Computed values

V_O with added S near the a-HfO$_{2}$/a-SiO$_{2}$ interface, at a depth of 1.2 Å in amorphous HfO$_{2}$ from interface 1 | HISS (remark: one site in one model; a nearby site is lower; a lower state of another sort isn't counted; a lower structure may be missing; includes a wider rearrangement of the stack; not checked against measurements) | passivation reaction energy (negative if exothermic) exchanging atoms with orthorhombic S$_{8}$, Fermi level at mid-gap of amorphous HfO$_{2}$: -0.92 eV | reaction energy of defect + H$_{2}$S → passivated defect + H$_{2}$ (negative if exothermic), Fermi level at mid-gap of amorphous HfO$_{2}$: -0.42 eV